Simulation summary

PBE predicts that Zn2SnGeO6 (R3, rhombohedral) (at a pressure of 4 GPa) has a relative change in volume ΔV/V0 of -2.538 %.